First-principles data

Crystal	Symmetry	System	Theory	Remark	Result	experimental value
orthorhombic FeCuBaAs₂	F222	-	DFT (PBE)	-	total magnetic moment per atom 0.00 μ_B/atom	-
tetragonal SnSrBr₄	P4/nmm	-	rVV10	-	harmonic average of the effective mass of holes over crystal directions 1.038 mₑ	-
orthorhombic Zr₂YNaO₆	Amm2	-	DFT (PBE)	without LO-TO splitting	highest optical phonon frequency at Γ 757 cm-1	-
tetragonal LuOCl	P4/nmm	-	DFT (PBE)	-	cell volume per atom 16.6 A^3/atom	-
orthorhombic Al₃CuNiRu₃	Amm2	+0.5% biaxial strain in the (001) plane	DFT (PBE)	-	maximum first-shell Ru–neighbour separation r_max 3.033 Å; out-of-plane strain ε⊥ for the (001) orientation -0.361 %	-
tetragonal Y₂O₃	P-42₁c	+0.8% biaxial strain in the (110) plane	DFT (PBEsol)	-	E_strained − E_unstrained 0.692 meV/atom; mean in-plane stress (negative in compression) 0.968 GPa	-
tetragonal Na₂Si₂O₅	P4/mmm	-	SevenNet-l3i5 (machine-learned potential)	without LO-TO splitting	highest optical phonon frequency at Γ 936 cm-1	-
trigonal ZnCd₂MgO₄	P3m1	-	r2SCAN+D3(BJ)	-	conduction-band effective mass 0.17 mₑ	-
rhombohedral AlCo	R-3m	-	DFT (PBE)	-	lattice parameter a 2.710 Å; c-axis lattice parameter 24.50 Å; density ρ 5.495 g/cm³; average nearest-neighbor distance ⟨dNN⟩ 2.471 Å; shortest Al–X distance (X in the first shell) 2.503 Å; maximum first-shell Al–neighbour separation r_max 2.855 Å	AlCo (B2, Pm-3m): density 6.14 g/cm³ (from lattice parameters)
ZrPt2Si3	Pmc21	-	PET-OMat-S (machine-learned potential)	without LO-TO splitting	highest optical phonon frequency at Γ 385 cm-1	-
tetragonal SnGeN₂	I-42d	at 4 GPa	r2SCAN meta-GGA	-	cell volume per atom 13.9 A^3/atom	-
Ti3C2Si	P63/mmc	+0.75% biaxial strain in the (11-20) plane	DFT (PBE)	-	theoretical energy band gap 0.00 eV	unstrained Ti3C2Si (P63/mmc): band gap 0 eV (a metal, no gap)
Y2AlAs3	P-6m2	-	PET-MAD-S 1.6 (machine-learned potential)	-	cell volume per atom 23.1 A^3/atom	-
NaCl-type ZrS	-	-	DFT (PBE)	without LO-TO splitting	highest optical phonon frequency at Γ 238 cm-1	-
SnZrS₄	-	atomically thin sheet	HSE06 hybrid DFT	-	ionization energy 7.17 eV	-
tetragonal W₂CaBaO₈	I-4	-0.5% biaxial strain in the (001) plane	DFT-LDA	-	E_strained − E_unstrained 0.323 meV/atom; mean in-plane stress (negative in compression) -0.754 GPa	-